First-principles data

hexagonal ScGaAl in P6_3/mmc was studied in DFT-r2SCAN, where its plasma frequency equals 4.67 eV, its rms Fermi velocity equals 6.33 ×10⁵ m/s, its resistivity times mean free path equals 15.2 ×10⁻¹⁶ Ω m², its lowest plasma frequency equals 3.89 eV, its highest plasma frequency equals 5.93 eV and its resistivity times mean free path along best axis equals 9.99 ×10⁻¹⁶ Ω m².
Li3MnZr2Se6 in C2/m was studied in DFT-r2SCAN, where its plasma frequency equals 1.97 eV, its rms Fermi velocity equals 3.47 ×10⁵ m/s, its resistivity times mean free path equals 45.1 ×10⁻¹⁶ Ω m², its lowest plasma frequency equals 0.34 eV, its highest plasma frequency equals 2.41 eV and its resistivity times mean free path along best axis equals 30.1 ×10⁻¹⁶ Ω m².
hexagonal BaSrGa2Ge2 in P6_3/mmc was studied in DFT-r2SCAN, where its plasma frequency equals 3.21 eV, its rms Fermi velocity equals 5.21 ×10⁵ m/s, its resistivity times mean free path equals 25.9 ×10⁻¹⁶ Ω m², its lowest plasma frequency equals 3.08 eV, its highest plasma frequency equals 3.45 eV and its resistivity times mean free path along best axis equals 25.1 ×10⁻¹⁶ Ω m².
NiPdSe3 in P21/m was studied in DFT-r2SCAN, where its plasma frequency equals 1.89 eV, its rms Fermi velocity equals 2.60 ×10⁵ m/s, its resistivity times mean free path equals 38.0 ×10⁻¹⁶ Ω m², its lowest plasma frequency equals 1.68 eV, its highest plasma frequency equals 2.00 eV and its resistivity times mean free path along best axis equals 34.4 ×10⁻¹⁶ Ω m².
Within DFT-r2SCAN, monoclinic Y11Ni4Ge6 in C2/m is found to have a plasma frequency of 1.54 eV, a rms Fermi velocity of 1.87 ×10⁵ m/s, a resistivity times mean free path of 42.0 ×10⁻¹⁶ Ω m², a lowest plasma frequency of 1.07 eV, a highest plasma frequency of 2.14 eV and a resistivity times mean free path along best axis of 22.7 ×10⁻¹⁶ Ω m².
tetragonal Ac2Au3Al4Sn in P-4m2 was studied in DFT-r2SCAN, where its plasma frequency equals 4.33 eV, its rms Fermi velocity equals 6.85 ×10⁵ m/s, its resistivity times mean free path equals 18.7 ×10⁻¹⁶ Ω m², its lowest plasma frequency equals 2.80 eV, its highest plasma frequency equals 4.91 eV and its resistivity times mean free path along best axis equals 14.7 ×10⁻¹⁶ Ω m².
orthorhombic NiPu2ZrS5 in Cmc2_1 was studied in DFT-r2SCAN, where its plasma frequency equals 0.26 eV, its rms Fermi velocity equals 1.00 ×10⁵ m/s, its resistivity times mean free path equals 780 ×10⁻¹⁶ Ω m², its lowest plasma frequency equals 0.12 eV, its highest plasma frequency equals 0.37 eV and its resistivity times mean free path along best axis equals 435 ×10⁻¹⁶ Ω m².
tetragonal YCo2As2 in I4/mmm was studied in DFT-r2SCAN, where its plasma frequency equals 4.22 eV, its rms Fermi velocity equals 5.77 ×10⁵ m/s, its resistivity times mean free path equals 16.4 ×10⁻¹⁶ Ω m², its lowest plasma frequency equals 3.75 eV, its highest plasma frequency equals 5.02 eV and its resistivity times mean free path along best axis equals 11.7 ×10⁻¹⁶ Ω m².
Within DFT-r2SCAN, orthorhombic La2Pt8B in Amm2 is found to have a plasma frequency of 3.20 eV, a rms Fermi velocity of 4.70 ×10⁵ m/s, a resistivity times mean free path of 24.4 ×10⁻¹⁶ Ω m², a lowest plasma frequency of 2.44 eV, a highest plasma frequency of 4.15 eV and a resistivity times mean free path along best axis of 15.2 ×10⁻¹⁶ Ω m².
Within DFT-r2SCAN, cubic Hf2CoRh in Fm-3m is found to have a plasma frequency of 3.64 eV, a rms Fermi velocity of 4.10 ×10⁵ m/s and a resistivity times mean free path of 16.4 ×10⁻¹⁶ Ω m².
orthorhombic CaPdGe2 in Immm was studied in DFT-r2SCAN, where its plasma frequency equals 3.39 eV, its rms Fermi velocity equals 5.00 ×10⁵ m/s, its resistivity times mean free path equals 23.7 ×10⁻¹⁶ Ω m², its lowest plasma frequency equals 2.06 eV, its highest plasma frequency equals 4.75 eV and its resistivity times mean free path along best axis equals 12.7 ×10⁻¹⁶ Ω m².
Within r²SCAN+rVV10, rhombohedral Cs3U3SnS8 in R-3m is found to have a plasma frequency of 1.20 eV, a rms Fermi velocity of 2.48 ×10⁵ m/s, a resistivity times mean free path of 88.1 ×10⁻¹⁶ Ω m², a lowest plasma frequency of 0.02 eV, a highest plasma frequency of 1.47 eV and a resistivity times mean free path along best axis of 58.7 ×10⁻¹⁶ Ω m².
tetragonal CaRhAs in I4/mmm was studied in DFT-r2SCAN, where its plasma frequency equals 3.33 eV, its rms Fermi velocity equals 3.91 ×10⁵ m/s, its resistivity times mean free path equals 18.4 ×10⁻¹⁶ Ω m², its lowest plasma frequency equals 1.79 eV, its highest plasma frequency equals 3.87 eV and its resistivity times mean free path along best axis equals 13.8 ×10⁻¹⁶ Ω m².
monoclinic Y4Mg3Ni2 in P2/m was studied in DFT-r2SCAN, where its plasma frequency equals 2.83 eV, its rms Fermi velocity equals 3.22 ×10⁵ m/s, its resistivity times mean free path equals 21.6 ×10⁻¹⁶ Ω m², its lowest plasma frequency equals 1.85 eV, its highest plasma frequency equals 3.27 eV and its resistivity times mean free path along best axis equals 16.8 ×10⁻¹⁶ Ω m².
triclinic C28H14I2N4S12 in P-1 was studied in r²SCAN+rVV10, where its plasma frequency equals 0.16 eV, its rms Fermi velocity equals 0.36 ×10⁵ m/s, its resistivity times mean free path equals 793 ×10⁻¹⁶ Ω m², its lowest plasma frequency equals 0.08 eV, its highest plasma frequency equals 0.22 eV and its resistivity times mean free path along best axis equals 451 ×10⁻¹⁶ Ω m².
Within DFT-r2SCAN, rhombohedral Sc3MgAu4 in R-3m is found to have a plasma frequency of 4.64 eV, a rms Fermi velocity of 5.92 ×10⁵ m/s, a resistivity times mean free path of 14.4 ×10⁻¹⁶ Ω m², a lowest plasma frequency of 4.12 eV, a highest plasma frequency of 4.88 eV and a resistivity times mean free path along best axis of 12.9 ×10⁻¹⁶ Ω m².
Within DFT-r2SCAN, monoclinic LaRh2As2 in C2/m is found to have a plasma frequency of 3.81 eV, a rms Fermi velocity of 5.03 ×10⁵ m/s, a resistivity times mean free path of 17.9 ×10⁻¹⁶ Ω m², a lowest plasma frequency of 3.40 eV, a highest plasma frequency of 4.43 eV and a resistivity times mean free path along best axis of 13.8 ×10⁻¹⁶ Ω m².
hexagonal Ta4C2SbP in P-6m2 was studied in DFT-r2SCAN, where its plasma frequency equals 4.78 eV, its rms Fermi velocity equals 5.52 ×10⁵ m/s, its resistivity times mean free path equals 12.9 ×10⁻¹⁶ Ω m², its lowest plasma frequency equals 4.76 eV, its highest plasma frequency equals 4.80 eV and its resistivity times mean free path along best axis equals 12.6 ×10⁻¹⁶ Ω m².
monoclinic Mg16PtZn12 in Cm was studied in DFT-r2SCAN, where its plasma frequency equals 4.08 eV, its rms Fermi velocity equals 6.17 ×10⁵ m/s, its resistivity times mean free path equals 20.0 ×10⁻¹⁶ Ω m², its lowest plasma frequency equals 3.81 eV, its highest plasma frequency equals 4.23 eV and its resistivity times mean free path along best axis equals 18.8 ×10⁻¹⁶ Ω m².
Within DFT-r2SCAN, Sc8MnGa2 in Immm is found to have a plasma frequency of 1.20 eV, a rms Fermi velocity of 1.49 ×10⁵ m/s, a resistivity times mean free path of 56.8 ×10⁻¹⁶ Ω m², a lowest plasma frequency of 0.77 eV, a highest plasma frequency of 1.38 eV and a resistivity times mean free path along best axis of 39.2 ×10⁻¹⁶ Ω m².
tetragonal ScZrInGa in P4mm was studied in DFT-r2SCAN, where its plasma frequency equals 4.03 eV, its rms Fermi velocity equals 4.22 ×10⁵ m/s, its resistivity times mean free path equals 14.5 ×10⁻¹⁶ Ω m², its lowest plasma frequency equals 2.86 eV, its highest plasma frequency equals 4.50 eV and its resistivity times mean free path along best axis equals 11.9 ×10⁻¹⁶ Ω m².
monoclinic BaNbV2O8 in C2/m was studied in r²SCAN+U, where its plasma frequency equals 1.11 eV, its rms Fermi velocity equals 2.30 ×10⁵ m/s, its resistivity times mean free path equals 96.4 ×10⁻¹⁶ Ω m², its lowest plasma frequency equals 0.20 eV, its highest plasma frequency equals 1.54 eV and its resistivity times mean free path along best axis equals 51.5 ×10⁻¹⁶ Ω m².
cubic Hf2FeRh in Fm-3m was studied in DFT-r2SCAN, where its plasma frequency equals 4.27 eV, its rms Fermi velocity equals 5.04 ×10⁵ m/s and its resistivity times mean free path equals 14.2 ×10⁻¹⁶ Ω m².
orthorhombic YNi4Zn in Cmmm was studied in DFT-r2SCAN, where its plasma frequency equals 4.50 eV, its rms Fermi velocity equals 3.99 ×10⁵ m/s, its resistivity times mean free path equals 10.4 ×10⁻¹⁶ Ω m², its lowest plasma frequency equals 4.41 eV, its highest plasma frequency equals 4.66 eV and its resistivity times mean free path along best axis equals 9.26 ×10⁻¹⁶ Ω m².
Within DFT-r2SCAN, tetragonal CaTa2Rh3 in P4/mmm is found to have a plasma frequency of 3.60 eV, a rms Fermi velocity of 3.24 ×10⁵ m/s, a resistivity times mean free path of 13.4 ×10⁻¹⁶ Ω m², a lowest plasma frequency of 1.66 eV, a highest plasma frequency of 4.25 eV and a resistivity times mean free path along best axis of 9.75 ×10⁻¹⁶ Ω m².
rock salt InSe in Fm-3m was studied in DFT-r2SCAN, where its plasma frequency equals 6.53 eV, its rms Fermi velocity equals 9.04 ×10⁵ m/s and its resistivity times mean free path equals 10.9 ×10⁻¹⁶ Ω m².
orthorhombic Ca3Zn2In3 in Cmcm was studied in DFT-r2SCAN, where its plasma frequency equals 3.63 eV, its rms Fermi velocity equals 4.88 ×10⁵ m/s, its resistivity times mean free path equals 19.8 ×10⁻¹⁶ Ω m², its lowest plasma frequency equals 2.73 eV, its highest plasma frequency equals 4.56 eV and its resistivity times mean free path along best axis equals 12.1 ×10⁻¹⁶ Ω m².
Within DFT-r2SCAN, rhombohedral Mg2CuAu4In in R-3m is found to have a plasma frequency of 7.62 eV, a rms Fermi velocity of 12.5 ×10⁵ m/s, a resistivity times mean free path of 10.9 ×10⁻¹⁶ Ω m², a lowest plasma frequency of 7.39 eV, a highest plasma frequency of 7.73 eV and a resistivity times mean free path along best axis of 10.5 ×10⁻¹⁶ Ω m².
tetragonal TiPt5Si in P4/mmm was studied in DFT-r2SCAN, where its plasma frequency equals 2.91 eV, its rms Fermi velocity equals 4.97 ×10⁵ m/s, its resistivity times mean free path equals 36.8 ×10⁻¹⁶ Ω m², its lowest plasma frequency equals 2.80 eV, its highest plasma frequency equals 3.11 eV and its resistivity times mean free path along best axis equals 33.3 ×10⁻¹⁶ Ω m².
Within DFT-r2SCAN, TiTaV4 in F-43m is found to have a plasma frequency of 3.46 eV, a rms Fermi velocity of 1.93 ×10⁵ m/s, a resistivity times mean free path of 9.50 ×10⁻¹⁶ Ω m² and a spin polarisation of current of 10 %.
Within DFT-r2SCAN, cubic Li2AuGe in F-43m is found to have a plasma frequency of 6.92 eV, a rms Fermi velocity of 10.4 ×10⁵ m/s and a resistivity times mean free path of 10.9 ×10⁻¹⁶ Ω m².
monoclinic Rh4Sn3Bi in Pm was studied in DFT-r2SCAN, where its plasma frequency equals 4.56 eV, its rms Fermi velocity equals 5.99 ×10⁵ m/s, its resistivity times mean free path equals 15.0 ×10⁻¹⁶ Ω m², its lowest plasma frequency equals 2.78 eV, its highest plasma frequency equals 5.66 eV and its resistivity times mean free path along best axis equals 10.1 ×10⁻¹⁶ Ω m².